Calculated properties

According to r2SCAN, a Zn atom (neighbours O at 1.96, 1.96 and 2.15 Å; H at 1.73 Å; nearest metal Zn at 2.63 Å; 1.73 Å from the defect) at an O vacancy holding one H (charge +1; as H on metal; the missing O was bonded to 2 In and 1 Ga; nearest metals Ga at 1.9 Å, In at 2.4 Å, In at 2.9 Å, Zn at 3.3 Å and Zn at 4.0 Å) in low-density amorphous structure of InGaZnO4 at 4.75 grams per cubic centimetre (remark: such values missed their lab check; a learned potential made the glass) has a ⁶⁷Zn C_Q of 20.5 MHz and an electric field gradient asymmetry parameter of 0.76.
According to HSE06 on r2SCAN geometries, a Zn atom (bonded to 4 O; 3.57 Å from the defect) at interstitial H (charge -1; as H on metal; nearest metals Zn at 1.6 Å, Zn at 2.0 Å, Zn at 2.5 Å, Zn at 2.7 Å and Zn at 3.1 Å) in amorphous In-Ga-Zn oxide (In:Ga:Zn = 1:1:4) (remark: such values missed their lab check; a learned potential made the glass; usually not the lowest form at this charge) has a ⁶⁷Zn C_Q of 21.3 MHz.